Computed values

When CaFeO(BO₃) (Pm, #6) is calculated with r²SCAN, the ΔHf is -2.52 eV atom⁻¹.